Relaxed structures from a DFT study of these cases:
- atomic H on the Al-terminated Al3Ta(110) surface; 1.4 H atoms/nm²
- subsurface interstitial H under the Al-terminated Al3Ta(110) surface; 1.4 H atoms/nm²
- inward diffusion of H at the Al-terminated Al3Ta(110) surface; 1.4 H atoms/nm²
- outward diffusion of H at the Al-terminated Al3Ta(110) surface; 1.4 H atoms/nm²
- the transition state for diffusion of H into the Al-terminated Al3Ta(110) surface; 1.4 H atoms/nm²

They can include metastable forms, forms that only their symmetry keeps from distorting, and reference structures, such as a clean host or a free molecule. Many lattices were held, and may come from another functional. Learned potentials proposed many of the starting structures, and made any amorphous part.

A slab (42 Al, 1 H and 12 Ta atoms), relaxed in rev-vdW-DF2 with the first 18 atoms held:
55
Lattice="8.5481 0 0 -4.2741 8.1571 0 0 0 24.4" pbc="T T F"
Al 2.137 1.359 5.5
Al 6.411 1.359 5.5
Al -2.137 4.079 5.5
Al 2.137 4.079 5.5
Al -2.137 6.798 5.5
Al 2.137 6.798 5.5
Ta 0 0 6.859
Al 4.274 0 6.859
Al 0 2.719 6.859
Ta 4.274 2.719 6.859
Ta 0 5.438 6.859
Al 4.274 5.438 6.859
Al 2.137 1.359 8.219
Al 6.411 1.359 8.219
Al -2.137 4.079 8.219
Al 2.137 4.079 8.219
Al -2.137 6.798 8.219
Al 2.137 6.798 8.219
Al 0.113 5.372 9.525
Al 8.518 0.015 9.584
Ta -0.005 2.716 9.619
Al 4.272 2.721 9.592
Ta 4.27 5.444 9.613
Ta -0.005 8.143 9.63
H -0.513 6.593 10.757
Al 6.397 4.096 10.946
Al 2.129 1.372 10.957
Al 6.402 1.381 10.955
Al 2.141 4.083 10.958
Al -2.303 6.831 10.971
Al 2.166 6.821 10.962
Ta 8.528 0.028 12.328
Al -0.011 2.746 12.328
Ta 4.263 2.748 12.321
Ta -0.011 5.476 12.297
Al 4.238 5.453 12.339
Al 4.299 0.058 12.366
Al 2.125 1.389 13.664
Al 6.403 1.393 13.669
Al -2.152 4.109 13.657
Al 2.123 4.104 13.664
Al -2.147 6.829 13.663
Al 2.123 6.824 13.67
Ta 4.26 0.03 15.045
Ta -0.015 2.749 15.03
Ta 4.261 5.468 15.033
Al -0.013 0.03 15.262
Al 4.261 2.75 15.263
Al -0.015 5.468 15.266
Al 2.121 1.391 16.302
Al 6.398 1.389 16.305
Al -2.152 4.109 16.296
Al 2.123 4.11 16.301
Al -2.153 6.827 16.301
Al 2.124 6.827 16.305
